Computed values

Compound  Case  Functional  Remark  Initial-state ΔBE(Zn 1s) vs. the Zn mean in the defect-free film [eV]  Initial-state Zn 1s core-level binding energy shift relative to the same atom in the defect-free structure [eV]
a-InGaZnO4 cooled at a rate of 3 × 10¹² K/s  Zn atom (bonded to 4 O; 3.51 Å from the defect) at an O vacancy holding one H (charge -1; as H on metal; the missing O was bonded to 1 Ga and 3 Zn; nearest metals Zn at 2.0 Å, Ga at 2.0 Å, In at 2.1 Å, Zn at 2.8 Å and Ga at 2.9 Å)  r²SCAN  not checked against measurements; a learned potential made the glass; metals trap two of the electrons, and in HSE06 such forms are almost never as stable as charge +1; without the cell's charged background, about 0.2 eV higher per unit of positive charge; with the core hole its sign may differ  -0.09  -0.06